Simulation summary

When the reaction Si3H8 → Si2H5* + SiH3* on clean germanium (100) surface with p(2×2) ordering of buckled dimers (A = 1.28 nm² per cell) is calculated with r2SCAN+rVV10, the length of the new Si-Ge bond in the product (shorter of two) is 2.38 Å and the length of the new Si-Ge bond in the product (longer of two) is 2.39 Å.